We ran r2SCAN+SOC on the (0 0 1) surface of Pt2Pd2Sn in C2/m, monoclinic (13.3 Å thick film) (remark: doubtful: it includes the strain energy of another functional's geometry) and found that its surface energy per unit area is 1.89 J/m^2.

We ran r2SCAN+SOC on the (100) surface of SrAuZnSi2 in I-4m2 (6.4 Å film) (remark: doubtful: it includes the strain energy of another functional's geometry) and found that its surface energy per unit area is 1.01 J/m^2.

We ran DFT (PBEsol) on the (010) surface of AuSn3Sb in P21/c (4.5 Å film) and found that its surface energy per unit area is 0.39 J/m^2.

We ran PET-MAD-S 1.6+D3(BJ) (machine-learned potential) on the (1 0 0) surface of Cs2CuAuCl2Br4 in I4/mmm, tetragonal (7.5 Å thick film) and found that its surface energy per unit area is 0.25 J/m^2.

When the (001) surface of Al5Se8 in F-43m (5.2 Å film) is calculated with PBEsol+D3 (remark: doubtful: it includes the strain energy of another functional's geometry), the surface energy per unit area is 0.32 J/m^2.

When the (0001) surface of Mg8Ag6Sn in R-3, rhombohedral (11.2 Å thick film) is calculated with DFT (PBEsol), the surface energy per unit area is 0.82 J/m^2.

When the (100) surface of Au3Ag8 in C2/m (13.1 Å film) is calculated with EAM (force field), the surface energy per unit area is 1.06 J/m^2.

When the (10-10) surface of Ca2Pd6Ge3 in P-62m (6.3 Å film) is calculated with r2SCAN+SOC (remark: doubtful: it includes the strain energy of another functional's geometry), the surface energy per unit area is 1.06 J/m^2.